We ran r²SCAN on the (100) surface of LaSc15Mo8O48 in Fmm2 and found that its γ_surf is 0.9 J/m^2.
We ran r²SCAN on SrPt2As2(001) in P21/c and found that its γ_surf is 0.7 J/m^2.
When L12 ZrIr3(111) is calculated with r²SCAN, the γ_surf is 2.6 J/m^2.
We ran r²SCAN on eta-Fe5Si3(11-22) and found that its γ_surf is 1.9 J/m^2.
We ran r2SCAN+rVV10 on stannite AZTS(001) (remark: may be polar) and found that its γ_surf is 1.3 J/m^2.
When Sr2Pd2Sb(101) in C2/c is calculated with r2SCAN+rVV10, the γ_surf is 0.8 J/m^2.
We ran r²SCAN on the (111) facet of uranium tetraboride (UB4) in P4/mbm and found that its γ_surf is 2.3 J/m^2.
When the (201) surface of Mg2SeS in P-4m2 is calculated with r2SCAN+rVV10, the γ_surf is 0.9 J/m^2.
When B2 OsAl(111) is calculated with r²SCAN, the γ_surf is 2.7 J/m^2.
We ran r²SCAN on LaIn4(131) in Cmmm and found that its γ_surf is 0.7 J/m^2.
We ran r²SCAN on the (001) surface of MoTc2B in Cmcm and found that its γ_surf is 3.4 J/m^2.
When the (001) surface of Ti6Ga2N in P4/mmm is calculated with r²SCAN, the γ_surf is 1.9 J/m^2.
When C14 Laves phase UNi2(10-12) is calculated with r²SCAN, the γ_surf is 1.9 J/m^2.
We ran r²SCAN on the (010) surface of NaLi6Au5 in Immm and found that its γ_surf is 0.6 J/m^2.
We ran r²SCAN on Ni5SiB(201) in P4/nbm (non-spin-polarized) and found that its γ_surf is 2.3 J/m^2.
When 1T-titanium(IV) selenide(0001) is calculated with r2SCAN+rVV10, the γ_surf is 0.2 J/m^2.
We ran r²SCAN on Ba8Au5(20-1) in C2/m and found that its γ_surf is 0.3 J/m^2.
When Hf3SnO8(11-2) in P-1 is calculated with r²SCAN, the γ_surf is 1.3 J/m^2.
We ran r²SCAN on the (112) surface of ZrCuSn in Pnma and found that its γ_surf is 1.5 J/m^2.
When Sm2Co5Ga2(0001) in R-3m is calculated with r²SCAN, the γ_surf is 1.4 J/m^2.
When CuAl5O8(311) in F-43m is calculated with r2SCAN+rVV10 (remark: may be polar), the γ_surf is 1.6 J/m^2.